Computed values

When the reaction Al(EtCp)Cl2* → AlCl2* + (EtCp)* on Al/Ir-terminated IrAl(110) is calculated with harmonic transition-state theory on r²SCAN+rVV10//rev-vdW-DF2 (remark: the same calculation in rev-vdW-DF2 missed its lab check on barriers; an adsorbate's ring lies on the surface, and has nearly left its metal), the 200 °C forward rate constant, log10(k/s⁻¹) is 5.9, the 300 °C forward rate constant, log10(k/s⁻¹) is 7.3 and the 400 °C forward rate constant, log10(k/s⁻¹) is 8.3. When a 5-atom Ag cluster on bare rutile TiO2(110) (unreacted with the surface) is calculated with rev-vdW-DF2 (remark: the same calculation in r2SCAN+rVV10 missed its lab check; the heaped form may be barely stable, or a saddle; depends on the slab's thickness), the energy of the heaped or upright form relative to the flat-lying form is 0.57 eV. We ran r²SCAN+rVV10 on one CH4 molecule in a-TiSi$_2$O$_6$ (at one cell's bottleneck, in a ring of 3 Ti, 4 Si and 7 O atoms, centred 2.17 Å from the nearest atom of the undisturbed glass, closest contact H to O 2.09 Å) (remark: not checked against measurements; a learned potential made the glass; counted from a lower form of the glass) and found that its energy barrier for diffusion along the easiest path through the glass (highest point minus lowest-energy site) is 1.87 eV. When Ar at a vacancy trap on the Ir sublattice of IrSi (Pnma, No. 62) (Ar next to 1 Ir and 5 Si, host Si displaced off the lattice sites) is calculated with r²SCAN, the Bader charge on Ar is -0.11 e and the V$_{Bader}$(Ar) is 15.6 Å³. We ran RPBE on r²SCAN geometries on migration of the Li interstitial in Ta$_4$N$_3$ (I4/mmm, No. 139) (vacancy-ordered rock-salt structure) (remark: not checked against measurements) and found that its activation energy for migration within the (001) plane is 1.56 eV, its E$_m$ (3D) is 2.37 eV and its transition-state solution energy of Li, highest saddle, vs. elemental bulk Li is 5.34 eV. When gaseous ZrF4(OMe2) (name: (dimethyl ether)tetrafluorozirconium) is calculated with G0W0@ωB97X-D3(BJ)//ωB97X-D3(BJ) (remark: not checked against measurements), the E$_B$ of occupied level 7 (numbered from the HOMO, degenerate levels grouped) is 15.4 eV, the E$_B$ of occupied level 8 (numbered from the HOMO, degenerate levels grouped) is 15.6 eV, the E$_B$ of occupied level 9 (numbered from the HOMO, degenerate levels grouped) is 15.7 eV, the E$_B$ of occupied level 10 (numbered from the HOMO, degenerate levels grouped) is 17.7 eV, the E$_B$ of occupied level 11 (numbered from the HOMO, degenerate levels grouped) is 17.9 eV and the E$_B$ of occupied level 12 (numbered from the HOMO, degenerate levels grouped) is 22.7 eV. We ran r²SCAN ΔSCF on HSE06 geometries on an O atom (bonded to 2 Si at 1.62 Å with an angle of 132°; 3.2 Å from the defect's centre; 3.0 Å into the amorphous SiO2 from the interface) at a Si dangling bond (backed by three Si, a model of the Pb1 centre) with added CH3 (charge 0; 0.5 Å into the amorphous SiO2 from the interface) in a stack of SiO$_2$ on (001) silicon (remark: atoms' shifts narrowly missed their lab check; one small model of the interface) and found that its O 1s binding energy shift with respect to the same atom without the defect is -0.02 eV. We ran r²SCAN+rVV10//rev-vdW-DF2 on the reaction N(CH3)2* → CH3NCH2* + H* on Al-terminated Al3Ta(110) precovered with 17.2 Al per nm² (1.4 nm² cell) (remark: the same calculation in rev-vdW-DF2 missed its lab check on clean surfaces' barriers; the barrier may be too high, as the path starts above the reactants' lowest state; the saddle has no imaginary mode on a rigid slab) and found that its activation barrier relative to the adsorbed reactant is 2.01 eV and its transition-state energy relative to that on the clean surface, both referenced to the gas phase is 0.42 eV. When gaseous TeMePh (name: methyl(phenyl)tellurium) is calculated with binary-encounter-Bethe (BEB) theory on Hartree-Fock orbitals with an ωB97M-V threshold (remark: not checked against measurements), the electron energy at the ionization cross section maximum is 67 eV. We ran GGA-PBEsol on O diffusion along the Σ11 symmetric tilt grain boundary of fcc Ag with boundary plane (113) and tilt axis [1$\bar{1}$0] (remark: the same calculation in r2SCAN missed its lab check) and found that its total activation energy for diffusion along [1$\bar{1}$0] is 0.81 eV, its total activation energy for diffusion along [33$\bar{2}$] is 0.86 eV, its activation energy difference relative to bulk diffusion, along the easiest direction is 0.33 eV and its activation energy in the easiest direction minus the bulk value, plus the segregation energy is -0.30 eV. When the second intermediate in the aqueous cleavage of the Si-Ge bond of SiF3-Ge(SiH3)3 (a cluster model of SiGe) by HF2⁻ (3 further explicit waters, etchant at 1 mol/L, associative path; at this point: adduct) is calculated with B3LYP-D4/C-PCM, the length of the Si–Ge bond to the leaving group is 2.477 Å. We ran DLPNO-CCSD(T)/CBS//B3LYP-D4 plus ωB97M-V/SMD solvation on the reaction HF + Zr(OH)$_3$(OSiF$_3$) → SiF$_4$ + Zr(OH)$_4$ in aqueous solution (undissociated molecules at 1 mol/L in pure water, no explicit solvent) (remark: checked against only a few measurements; the continuum hydrates HF too weakly) and found that its ΔG$_{rxn}$ at 25 °C is 13.4 kJ/mol. We ran r²SCAN on ZnTe (F-43m) with a substitutional lithium concentration of 1.1×10²¹ cm⁻³ (6.25% of the zinc sublattice) (periodic array of neutral dopants, at the undoped r2SCAN+rVV10 lattice) (remark: not checked against measurements) and found that its average linear lattice strain if the cell were allowed to relax is -0.044 %, its (Δa/a)/N$_{dopant}$ is -0.40 Å³ and its calculated strain-only band gap change ΔE$_g$ on doping is 0.007 eV. We ran HSE on a defect pair of Y incorporated on the Hf sublattice and La incorporated on the Zr sublattice in ordered Hf$_{0.5}$Zr$_{0.5}$O$_2$ (Pc, No. 7) (polar orthorhombic phase, Hf and Zr in alternate (001) planes, charge -1, spin 1/2, about C1 symmetry, nucleus: Zr with 7 O at 2.03 to 2.31 Å, 2.13 Å from the atom with the most spin) (remark: this charge is never the stable one; the isotropic part is numerically unsure by about 3 MHz; the isotropic part lacks core polarization) and found that its A(⁹¹Zr) principal value (smallest in magnitude) is 13.5 MHz, its zirconium-91 principal hyperfine coupling (intermediate in magnitude) is 15.9 MHz and its largest-magnitude principal value of the ⁹¹Zr hyperfine tensor is 17.0 MHz. We ran B3LYP-D4/C-PCM with no outer waters on [Hf(C$_6$H$_5$O)(OH)$_3$(H$_2$O)$_2$] dissolved in water (distorted octahedral, singlet, ligand bound by 1 phenolic O; ligand, in any protonation state: phenolate) and found that its highest harmonic frequency is 3854 cm⁻¹. We ran PBEsol on HSE06 geometries on Mn incorporated on the Hf sublattice in hafnon (HfSiO$_4$) (charge 0, spin 3/2, about C2v symmetry, nucleus: Si with 4 O at 1.63 to 1.64 Å, 3.68 Å from the atom with the most spin, mean of 2 alike) and found that its integrated spin magnetization in the atom's Voronoi volume is 0.004 electrons. We ran optB88-vdW on rev-vdW-DF2 geometries on an ordered monolayer of the thiol C6H5F9S (R-SH → RS* + H*, R = 1H,1H,2H,2H-perfluorohexyl, H* on a surface anion) on bare AlN(10-10) (2.16 molecules per nm², 1 per cell) (remark: this kind of calculation missed its lab check; such changes were mostly too negative) and found that its ΔΦ (vacuum level shift, no band bending) is -0.20 eV. When P_Ni in a-Ni$_{50}$Zr$_{50}$ (mean over sites) is calculated with r²SCAN (remark: a learned potential made the glass), the Bader charge of P is -1.89 e, the P Bader volume is 21.4 Å³, the atomic magnetic moment of P is 0 μ_B and the distance from P to its nearest neighbor is 2.48 Å. We ran PBEsol ΔSCF on HSE06 geometries on an O atom (bonded to 2 Si at 1.61 to 1.63 Å with an angle of 158°; 2.5 Å from the defect's centre; 0.6 Å into the amorphous Si4O5N2 from the interface) at a regular Si-Si bond with added F (charge +1; 0.9 Å into the Si from the interface) in a stack of Si$_4$O$_5$N$_2$ on (001) silicon (remark: atoms' shifts narrowly missed their lab check; one small model of the interface) and found that its E$_B$ − ⟨E$_B$⟩ for O 1s (average taken inside the amorphous Si$_4$O$_5$N$_2$ without the defect) is -0.14 eV, its initial-state O 1s CLS vs. the mean line of the defect-free a-Si$_4$O$_5$N$_2$ interior is 0.63 eV and its core-hole relaxation contribution to the O 1s chemical shift vs. the defect-free a-Si$_4$O$_5$N$_2$ interior average is -0.77 eV. We ran HSE06-D3(BJ)//r²SCAN+rVV10 on the reaction O-InMe2* + O3 → O-InMe(OOOMe)* (oxidant's insertion; following O-H* + InMe3 → O-InMe2* + CH4; the grafted In is bonded to one O and one OH of the surface) on bixbyite In$_2$O$_3$(111) with a bridging hydroxyl coverage of 3.4 OH/nm² (1.78 nm² cell) (remark: not checked against measurements; a barrierless path may exist; one determinant describes ozone poorly; the saddle may be that of another motion; the surface has already gained unpaired spins) and found that its activation barrier from the adsorbed state is 0.14 eV. We ran r²SCAN on H at the Σ5 (210)[001] symmetric tilt grain boundary in fcc Au (one solute atom per 0.76 nm²) (remark: only its sign was checked against measurements) and found that its ΔW$_{sep}$ per solute atom (Rice-Wang), solute at the most stable site of either fracture surface, negative for embrittlement is -0.56 eV and its W$_{sep}$(segregated) − W$_{sep}$(clean), solute at the lowest-energy site on either fracture surface is -0.12 J m-2. When tetragonal (P42/nmc) ZrO2 with N on 3.12% of the anion sites and Cl on 3.12% of the anion sites (stress-free, Zr32O60N2Cl2 cell) is calculated with HSE06 on r²SCAN+rVV10 geometries (remark: not checked against measurements; the tetragonal cell is distorted, and is tetragonal only on average), the HOMO offset relative to the polar orthorhombic Pca2_1 phase, with levels aligned at the anions is -0.07 eV and the conduction band edge relative to that of the polar Pca21 phase, with levels aligned at the anions is 0.10 eV. We ran rev-vdW-DF2 on AlClI adsorbed on Al-terminated D023-ZrAl3(110) and found that its q$_{Bader}$(ads) is -0.72 e, its ΔWF on adsorption, 1.47 nm² per adsorbate is 0.19 eV and its maximum harmonic vibrational wavenumber of the adsorbate is 393 cm⁻¹. We ran r²SCAN on Ni2Al3 (P-3m1) (D513 structure, in shear on (11-20) along [0001], other stresses relaxed) (remark: the indices depend on the axes' setting, which may be turned 180° about c from the usual one) and found that its minimum eigenvalue of the acoustic tensor at 17.5% shear strain is 33.7 GPa. We ran HISS + transition-state theory with r²SCAN prefactors on an O vacancy in amorphous In-Ga-Sn oxide (In:Ga:Sn = 4:1:1) (mean over sites) (remark: a learned potential made the glass; not checked against measurements; leaves out hops that are too fast for the theory, which lowers the mean) and found that its lg(k/s⁻¹) of lowest-barrier vacancy hopping at 100 °C in charge state +2 is 1.5, its lg(k/s⁻¹) of lowest-barrier vacancy hopping at 250 °C in charge state +2 is 4.8 and its lg(k/s⁻¹) of lowest-barrier vacancy hopping at 400 °C in charge state +2 is 6.7. When AlH$_2$_ads → AlH_ads + H_ads on aluminum-terminated NiAl(100) is calculated with RPBE//rev-vdW-DF2 (remark: this method puts whole depositions too far uphill), the ΔE$_r$ (each adsorbed species calculated separately) is -0.35 eV. When the gas-phase protolysis Hf(N(CH3)2)4 + (CH3)2NNH2 → Hf(CH3N(CH3)NH)(N(CH3)2)3 + HN(CH3)2 is calculated with transition-state theory with Eckart tunneling on PBE0-D3(BJ)//ωB97X-D3(BJ) (remark: the same calculation in ωB97M-V missed its lab check on rates; overstated, as the saddle lies below the reactants), the log10 k at 100 °C (high-pressure limit, k in cm³ molecule⁻¹ s⁻¹) is -14.5, the log10 k at 200 °C (high-pressure limit, k in cm³ molecule⁻¹ s⁻¹) is -14.9, the log10 k at 300 °C (high-pressure limit, k in cm³ molecule⁻¹ s⁻¹) is -15.1 and the log10 k at 400 °C (high-pressure limit, k in cm³ molecule⁻¹ s⁻¹) is -15.2. We ran r²SCAN on Ni incorporated on the Ti sublattice in tetragonal TiSrO$_3$ (net spin 0 μB at charge 0 and 1 μB at charge -1) (remark: one charge is never the lowest (negative U); depends on the cell's size; may include a distortion of the host itself; from an extrapolated curve; such barriers missed their lab check, and real ones can be far lower) and found that its electron capture barrier E$_b$ (classical, CCD, initial charge state q = 0) is 0.05 eV. We ran RPBE-D3(0) on r²SCAN+rVV10 geometries on an isolated Br atom on free-standing graphene containing a 21.8° tilt GB composed of five- and seven-membered rings (where it lands) (remark: the spin state depends on the k-mesh) and found that its M$_{tot}$ (spin) is 0.93 μ_B. We ran rev-vdW-DF2//r²SCAN+rVV10 on the etch step CH3Cl(g) → CH3 (on 1 O) + Cl (on 1 Al), with the surface's O-Al and O-Al formed, and O-Al parted (CH3Cl breaking its C-Cl bond) on clean amorphous Al$_2$O$_3$ surface (1.11 nm² cell) (remark: not checked against measurements; one patch of a glass that a learned potential made) and found that its energy barrier from the adsorbed reactants to the transition state is 0.77 eV, its saddle-point energy relative to the separated-reactant asymptote is 0.01 eV and its ΔE‡_rev is 1.55 eV. When a defect pair of interstitial H and Y incorporated on the Hf sublattice in polar orthorhombic HfO$_2$ (Pca2$_1$, No. 29) (charge -1, spin 1/2, about C1 symmetry, nucleus: Y with 7 O at 2.19 to 2.36 Å and 1 H at 2.39 Å, part of the defect, 2.39 Å from the atom with the most spin) is calculated with HSE (remark: this charge is never the stable one; the electron may be partly the host's own; the isotropic part lacks core polarization), the ⁸⁹Y isotropic hyperfine coupling constant is 4.98 MHz and the anisotropic ⁸⁹Y hyperfine parameter b (A∥ = a + 2b) is 0.09 MHz. When O on N's site with added H near the interface of Al2O3 on GaN(0001) (6.2 Å into the GaN from interface 2, the N face, (000-1), of GaN against Al2O3) is calculated with TASK (remark: one site in one model; shallow levels aren't counted; the passivant doesn't stay bonded at the defect), the equilibrium charge state with E$_F$ = E$_{VBM}$ of GaN is 2 e and the q(E$_F$ = E$_{CBM}$), GaN is 0.00 e.